Crystal, Space group, Case, Functional, Remark, Result
cubic Sc₂O₃, "Ia3̄, cubic", substitutional B on the O site, r2SCAN, this charge state isn't settled, "distance from the B atom to its nearest neighbour, O (charge +5) 1.48 Å; displacement of the B atom from the lattice site (charge +5) 2.52 Å; distance from the B atom to its nearest neighbour, O (charge +2) 1.39 Å; displacement of the B atom from the lattice site (charge +2) 2.13 Å; distance from the B atom to its nearest neighbour, O (charge 0) 1.45 Å; displacement of the B atom from the lattice site (charge 0) 1.39 Å"
rhombohedral YOF, "R3̄m, rhombohedral", B interstitial defect, r2SCAN, -, "distance from the B atom to its nearest neighbour, O (charge +3) 1.37 Å; distance from the B atom to its nearest neighbour, O (charge +1) 1.43 Å; distance from the B atom to its nearest neighbour, O (charge 0) 1.50 Å; distance from the B atom to its nearest neighbour, O (charge -2) 1.41 Å; distance from the B atom to its nearest neighbour, O (charge -3) 1.48 Å"
ferroelectric LiTaO₃, -, B interstitial defect, r2SCAN, -, "distance from the B atom to its nearest neighbour, O (charge +3) 1.36 Å; distance from the B atom to its nearest neighbour, O (charge +1) 1.49 Å; distance from the B atom to its nearest neighbour, O (charge -1) 1.40 Å"
polar orthorhombic ZrO₂, -, "substitutional B on the O site, at the 4a Wyckoff position with 4 Zr + 3 O neighbours, average distance 2.35 Å", r2SCAN, -, "distance from the B atom to its nearest neighbour, O (charge +1) 1.50 Å; displacement of the B atom from the lattice site (charge +1) 1.10 Å; distance from the B atom to its nearest neighbour, Zr (charge -3) 2.12 Å; displacement of the B atom from the lattice site (charge -3) 0.10 Å"
rutile GeO2, P42/mnm, interstitial B, r2SCAN, -, "distance from the B atom to its nearest neighbour, O (charge +3) 1.49 Å; distance from the B atom to its nearest neighbour, O (charge +1) 1.46 Å"
HfO2, P42/nmc, B on Hf's site, HSE06, this charge state isn't settled, "distance from the B atom to its nearest neighbour, O (charge +3) 1.36 Å; displacement of the B atom from the lattice site (charge +3) 1.25 Å; distance from the B atom to its nearest neighbour, O (charge +2) 1.40 Å; displacement of the B atom from the lattice site (charge +2) 1.22 Å; distance from the B atom to its nearest neighbour, O (charge -1) 1.35 Å; displacement of the B atom from the lattice site (charge -1) 1.34 Å"
orthorhombic PbZrO₃, -, B interstitial defect, r2SCAN, this charge state isn't settled, "distance from the B atom to its nearest neighbour, O (charge +3) 1.38 Å; distance from the B atom to its nearest neighbour, O (charge +2) 1.42 Å; distance from the B atom to its nearest neighbour, O (charge -1) 1.48 Å"
YAG (Y₃Al₅O₁₂), -, substitutional B on the Y site, HSE06, -, "distance from the B atom to its nearest neighbour, O (charge -2) 1.42 Å; displacement of the B atom from the lattice site (charge -2) 1.61 Å"